First-principles data

With PBEsol, we obtain for a vanadium atom occupying a niobium lattice site in C15 NbCr2 (Fd-3m) (substituted fraction x = 1/8) a density of states within about 0.4 eV of the Fermi level of 1.145 states/eV per atom. With r²SCAN-L, we obtain for Ca3NTe (Pm-3m) a density of states within about 0.4 eV of the Fermi level of 0.401 states/eV per atom. Calculations on Ti_V⁰ in TiVAl2 (I4/mmm) (calculated in a cell of 36 atoms) with r²SCAN+rVV10 yield a density of states within about 0.4 eV of the Fermi level of 0.637 states/eV per atom. Calculations on Ti_Ta in TaNb2AlB8 (P6/mmm) (substituted fraction x = 1/4) with PBEsol yield a density of states within about 0.4 eV of the Fermi level of 0.243 states/eV per atom. With HSE06, we obtain for a neutral Mg vacancy (13-fold site) in Mg2ZrRh (P4mm) (32-atom cell) a density of states within about 0.4 eV of the Fermi level of 0.479 states/eV per atom. With r2SCAN, we obtain for a neutral Ru vacancy (site 2 of 2) in Ti5Ru4Zn (P4/mmm) (40-atom cell) a density of states within about 0.4 eV of the Fermi level of 0.446 states/eV per atom. With r2SCAN, we obtain for Y6Pd4MgGa (I4/mmm) a density of states within about 0.4 eV of the Fermi level of 0.617 states/eV per atom and an energy of mixing from Y3Pd2Mg and Y3Pd2Ga in the P4/mmm structure of 1.64 meV/atom. Calculations on TaMo2 (Fd-3m) with HSE06 yield a density of states within about 0.4 eV of the Fermi level of 0.702 states/eV per atom. With MVS, we obtain for Nb3Te (Pm-3n) a density of states within about 0.4 eV of the Fermi level of 0.495 states/eV per atom. Calculations on Sn substituting for Ga (site 3 of 3) in Mg2AgGa8 (Cmmm) (1 in 24) with SOGGA yield a density of states within about 0.4 eV of the Fermi level of 0.358 states/eV per atom. Calculations on a neutral Ni-on-Ga antisite in Fe3Ni4Ga (I4/mmm) (32-atom cell) with r2SCAN yield a density of states within about 0.4 eV of the Fermi level of 0.600 states/eV per atom, a spin polarisation near the Fermi level of -50.32 %, a net spin moment of the cell of 46.07 μB and a largest spin moment on one atom of 3.072 μB. With LDA (VWN), we obtain for ScRuCo2C (P4/mmm) a density of states within about 0.4 eV of the Fermi level of 0.660 states/eV per atom, a spin polarisation near the Fermi level of -15.14 % and a largest spin moment on one atom of 0.363 μB. Calculations on Ba2RhIr3Sn4 (P-4m2) with r2SCAN yield a density of states within about 0.4 eV of the Fermi level of 0.608 states/eV per atom. Calculations on In_Zr in CrB-type zirconium monosilicide (substituted fraction x = 1/12) with r2SCAN yield a density of states within about 0.4 eV of the Fermi level of 0.381 states/eV per atom. Calculations on N_C in Ni6In2C (P4/mmm) (substituted fraction x = 1/4) with PBEsol yield a density of states within about 0.4 eV of the Fermi level of 0.673 states/eV per atom. With r²SCAN+SOC, we obtain for N_i⁰ in BaSrRhGe (R3m) (calculated in a cell of 28 atoms) a density of states within about 0.4 eV of the Fermi level of 0.859 states/eV per atom.